Calculated properties

Si2H6* dissociation to 2 SiH3* on Mo(110) pre-covered with 10.7 Si atoms/nm², 1.12 nm² cell
functional: RPBE//rev-vdW-DF2
reverse activation barrier from the separately adsorbed products: 2.08 eV
transition-state energy referenced to the vapor-phase reactant: 1.09 eV